| formula | theory | calculated energy gap [eV] |
|---|---|---|
| pseudobrookite-type Ga2TiO5 | r²SCAN | 3.39 |